With SCAN, we obtain for neutral Te on the Se site (site 1 of 5) in ordered W0.5Mo0.5Se1.25Te0.75 [Cm] (24-atom cell, from the pure elements) (remark: doubtful: it includes the strain energy of another functional's geometry) an E_f of 0.77 eV.